First-principles data

Al replacing Ni at an asymmetric grain boundary of CsCl-type NiAl (Σ = 75, boundary planes (3 $\bar{4}$ 0) and (2 $\bar{1}$1 10), misorientation angle 52.2°), lowest-energy configuration found, 6.5 antisites/nm² / r2SCAN meta-GGA (remark: not checked against measurements; may depend on the cell's size) / segregation energy from a substitutional site in bulk NiAl (negative if bound) (mean per antisite atom): -1.15 eV
Al-for-Ni substitution at the coincidence-site-lattice interface of NiAl(110) with O-terminated α-quartz SiO$_{2}$(0001), Γ = 1/1.74 nm⁻² (antisite atoms), 15:8 surface-cell registry, azimuthal rotation 30°, SiO$_{2}$ strained 2.9% and 0.8% / r2SCAN meta-GGA (remark: not checked against measurements; an idealized interface, with no sites tried inside the SiO2; the partner has distorted) / segregation energy from a substitutional site in bulk NiAl (negative if bound) (most stable site): -2.65 eV
S substituting for Ni at the coincidence interface of NiAl(110) with Ta-terminated WC-type TaN(0001), one solute atom per 1.51 nm², matched at 13:20 surface cells, rotated by 16.1°, TaN strained by 1.5% and -0.6% / RPBE (remark: not checked against measurements; an idealized interface, with no sites tried inside the TaN) / segregation energy from a substitutional site in bulk NiAl (negative if bound) (most stable site): -1.92 eV
Cl substituting for Ni at the coincidence interface of NiAl(110) with two sheets of graphene, area per solute 1.04 nm², commensurate at 9:20 surface cells, twist angle of 30°, in-plane strains of 0.8% and -1.2% in the graphene / RPBE+D4 (remark: not checked against measurements; an idealized interface, with no sites tried inside the graphene; the solute relaxes over 1 Å off that site) / segregation energy from a substitutional site in bulk NiAl (negative if bound) (most stable site): -3.83 eV
S substituting for Ni at the metastable form of the coincidence interface of NiAl(110) with N-terminated wurtzite AlN(000-1), most open Ni site, solute density 1/0.93 nm⁻², coincidence cell 8:11, twist 12.4°, ε(AlN) = 3.7%, -2.7% / r2SCAN meta-GGA (remark: not checked against measurements; an idealized interface, with no sites tried inside the AlN; the clean interface may be only metastable; a lower, rearranged form isn't counted) / segregation energy from a substitutional site in bulk NiAl (negative if bound): -2.87 eV